Computed values

compound; space group; system; functional; remark; result
CdSnGe2As4; I-4; -; vdW-DF3-opt1; -; formation energy per atom 0.1 eV atom⁻¹
PbHf2As3; P-4m2; -; PBEsol; -; "density of states within about 0.4 eV of the Fermi energy 0.399 states/eV per atom; maximum zone-centre vibrational frequency of the computational cell 228.8 cm-1"
H4SnNI3; R3; on the lattice of H4SnNBr3; HSE06; without LO-TO splitting; highest-frequency Γ mode without LO–TO splitting 3418 cm-1
ZrNbAs; I4/mmm; -1.6% biaxial strain in the (001) plane; r2SCAN; without LO-TO splitting; highest-frequency Γ mode without LO–TO splitting 291 cm-1